Calculated properties

diamond (Fd-3m) with B_C defects at a concentration of 5.5×10²¹ cm⁻³ (site fraction 3.12%) (periodically repeated neutral dopants, lattice constants fixed at the undoped r2SCAN values, no SOC) was studied in HSE06 on r²SCAN geometries (remark: this method missed its lab check), where its calculated band gap change of the undoped host at the same hole concentration in a jellium background equals -0.108 eV, its hole optical effective mass (undoped host, same hole concentration, jellium background) equals 0.530 m0 and its unscreened plasma energy of the pristine host with as many holes and a uniform compensating background charge equals 3.80 eV.
Y-substituted cubic SrTiO3 (Pm-3m) ([Y] = 6.2×10²⁰ cm⁻³, 3.7% of Sr sites) (periodically repeated neutral dopants, lattice constants fixed at the undoped r2SCAN values, no SOC) was studied in TASK on r²SCAN geometries (remark: the same calculation in HSE06 missed its lab check; forms that distort the whole host were lower), where its calculated shift in band-gap energy when the undoped host is given as many electrons, balanced by a uniform positive background charge equals 0.059 eV, its optical effective mass of the undoped host with the same number of electrons added in a jellium background equals 0.746 m0 and its intraband plasma frequency of the pure host at equal electron doping with a homogeneous neutralizing background equals 1.07 eV.
InGaZnO4 (R3m) doped with silicon to 4.9×10²⁰ atoms/cm³ (4% of the gallium sites) (layered Ga/Zn ordering, periodically repeated neutral impurities, r2SCAN lattice of the pure host crystal, spin-orbit coupling not included) was studied in DFT (r2SCAN) (remark: the same calculation in HSE06 missed its lab check), where its calculated shift in band-gap energy when the undoped host is given as many electrons, balanced by a uniform positive background charge equals -0.001 eV, its optical band gap widening (undoped host, same electron concentration, jellium background) equals 0.795 eV, its optical effective mass of the undoped host with the same number of electrons added in a jellium background equals 0.354 m0 and its intraband plasma frequency of the pure host at equal electron doping with a homogeneous neutralizing background equals 1.38 eV.